Computed values

According to r²SCAN+rVV10, the Ti-Ta-Mo compound TiTaMo [I4mm] has a density ρ of 10.85 g/cm³, a decomposition energy ΔEd (compound minus competing phases) of 69 meV per atom, a cohesion energy of 6.48 eV atom⁻¹ and a total DOS at the Fermi energy of 1.35 per eV per atom. According to PBEsol, Nb₄AlC₂ (niobium aluminum carbide) [P6₃/mmc] has a density ρ of 7.11 g/cm³, a decomposition energy ΔEd (compound minus competing phases) of -16 meV per atom and a total DOS at the Fermi energy of 0.30 per eV per atom. At the r²SCAN+U level, MgVO₂ (magnesium vanadium oxide) [R-3m] shows a density ρ of 4.61 g/cm³ and a decomposition energy ΔEd (compound minus competing phases) of -1 meV per atom. According to r2SCAN, C₃NSc₈ [R-3m] has a density ρ of 3.30 g/cm³, a decomposition energy ΔEd (compound minus competing phases) of -1 meV per atom, a cohesion energy of 5.78 eV atom⁻¹ and a total DOS at the Fermi energy of 0.41 per eV per atom. At the r2SCAN level, Ni₂AlSi₃ (nickel aluminum silicide) [P-4m2] shows a density ρ of 4.78 g/cm³, a decomposition energy ΔEd (compound minus competing phases) of -20 meV per atom, a cohesion energy of 4.96 eV atom⁻¹ and a total DOS at the Fermi energy of 0.17 per eV per atom. According to r2SCAN, Na₂NbF₆ (sodium niobium fluoride) [P4₂/mnm] has a density ρ of 3.27 g/cm³, a decomposition energy ΔEd (compound minus competing phases) of 8 meV per atom and a cohesion energy of 4.75 eV atom⁻¹. At the r2SCAN level, the Sc-Fe-Al compound ScFeAl [Cmcm] shows a density ρ of 4.37 g/cm³, a decomposition energy ΔEd (compound minus competing phases) of 0 meV per atom, a cohesion energy of 4.47 eV atom⁻¹ and a total DOS at the Fermi energy of 0.58 per eV per atom. At the r2SCAN level, Li₃BiO₄ (lithium bismuth oxide) [Pmn2₁] shows a density ρ of 5.15 g/cm³, a decomposition energy ΔEd (compound minus competing phases) of 38 meV per atom and a cohesion energy of 3.93 eV atom⁻¹.